crystal; space group; system; method; WF [eV]
Ru4Rh3Ni(11-20) slab; P-6m2; t_film = 4.0 Å; DFT (r2SCAN); 4.43
LaCuGa3(100) slab; I4mm; t_film = 4.2 Å; DFT (r2SCAN); 4.05